At the HSE06 level, triclinic Ag₂PbCuBr₆ (P1) shows a computed band gap of 0.5 eV.
At the HSE06 level, monoclinic Na₂ZnCl₂F₂ (C2/m) shows a computed band gap of 5.9 eV.
At the HSE06 level, Li2TeBr6 (P-31m) shows a computed band gap of 2.9 eV.
According to HSE06, monoclinic NaAlSe₂ (C2/c) has a computed band gap of 3.4 eV.
According to HSE06, tetragonal Mg₂TeSe (I-42d) has a computed band gap of 3.3 eV.
According to HSE06, GdFe(CN)6·4H2O (Cmcm) has a computed band gap of 2.8 eV.
According to HSE06, Ni(NO3)2 (R-3) has a computed band gap of 4.9 eV.
According to r²SCAN+rVV10, monoclinic C₈H₂₀AuF₆N₄P (C2/m) has a computed band gap of 3.7 eV.
According to HSE06, HfAuIn (F-43m) has a computed band gap of 0.6 eV.
At the r²SCAN+rVV10 level, monoclinic cadmium phosphorus triselenide (Cd₂P₂Se₆) (C2/m) shows a computed band gap of 1.6 eV. When Cd2P2Se6 (rhombohedral, R-3) is measured, the band gap is 2.28 eV.
At the r²SCAN level, monoclinic Y₂Ta₄Zn₃C₃ (C2/c) shows a computed band gap of 0.0 eV.
At the HSE06 level, trigonal AcH₂Br (P-3m1) shows a computed band gap of 3.7 eV.
According to GW (G0W0@r²SCAN), MgZrN2 (R-3m) has a computed band gap of 2.1 eV.
According to HSE06, Ru3(CO)6Cl6·8H2O (P-1) has a computed band gap of 2.4 eV.
At the HSE06 level, monoclinic Sr₂NpVO₆ (P2₁/c) shows a computed band gap of 1.9 eV.
At the r²SCAN level, tetragonal CaNi₅Ge₃ (P4/mbm) shows a computed band gap of 0.0 eV.
According to r²SCAN+rVV10, RbCaSbBr6 (P312) has a computed band gap of 3.2 eV.
At the HSE06 level, TlGa3Cl8 (C2/m) shows a computed band gap of 4.8 eV.
At the HSE06 level, monoclinic AcWO₄Br (C2/m) shows a computed band gap of 4.1 eV.
At the HSE06 level, cubic Rb₄KCd₃F₁₂ (Im-3m) shows a computed band gap of 0.0 eV.
According to HSE06, rhombohedral KRh(SeO₄)₂ (R-3) has a computed band gap of 3.9 eV.
At the HSE06 level, cubic magnesium dodecaboride (MgB₁₂) (Fm-3m) shows a computed band gap of 1.1 eV.
According to r²SCAN+rVV10, cubic potassium hexachlorotechnetate(IV) (K₂TcCl₆) (Fm-3m) has a computed band gap of 1.9 eV.
According to HSE06, K2TcBr4Cl2 (C2/m) has a computed band gap of 2.8 eV.